DFT results

* α-GaN, pair made of a boron dopant on a gallium site and a scandium dopant on a gallium site, charge 0, Cs symmetry: r2SCAN meta-GGA interatomic distance d_B–N from the defect B, averaged over 3 adjacent N atoms 1.633 Å, total spin magnetic moment 0 μB
* wurtzite AlN (space group P63mc), B on Al's site next to a vacancy of N, charge 0, Cs symmetry: PBEsol at r2SCAN's lattice interatomic distance d_B–N from the defect B, averaged over 3 adjacent N atoms 1.597 Å